DFT results

Na₂Pb₃PaSe₆ (C2/m, monoclinic) by r2SCAN+rVV10 -> magnetic moment per atom 0.08 Bohr magnetons per atom
Cu₄O(PO₄)₂ (Pnma, orthorhombic) by r2SCAN+U -> magnetic moment per atom 0.07 Bohr magnetons per atom
ScHfCoZn (P4mm) by r²SCAN -> magnetic moment per atom 0.00 Bohr magnetons per atom
Y₂InSn (P4/mmm, tetragonal) by r²SCAN -> magnetic moment per atom 0.00 Bohr magnetons per atom
Rb₃Sc₃PaTe₈ (R3̄m, rhombohedral) by r2SCAN+rVV10 -> magnetic moment per atom 0.07 Bohr magnetons per atom
Sc₄FeIn (C2/c, monoclinic) by r²SCAN -> magnetic moment per atom 0.17 Bohr magnetons per atom
UAs₂ (Pnma, orthorhombic) by r²SCAN -> magnetic moment per atom 0.68 Bohr magnetons per atom
Ni₅Cu₂Ga (I4/mmm, tetragonal) by r²SCAN -> magnetic moment per atom 0.22 Bohr magnetons per atom
Ba₂Ca₃Ag₂ (C2/m, monoclinic) by r²SCAN -> magnetic moment per atom 0.06 Bohr magnetons per atom
LiRaFeF₆ (P312, trigonal) by r2SCAN+U -> magnetic moment per atom 0.00 Bohr magnetons per atom
Sc₂NbCo₂ (Immm, orthorhombic) by r²SCAN -> magnetic moment per atom 0.00 Bohr magnetons per atom
Sc₆Ir₅Pt (Cmmm, orthorhombic) by r²SCAN -> magnetic moment per atom 0.02 Bohr magnetons per atom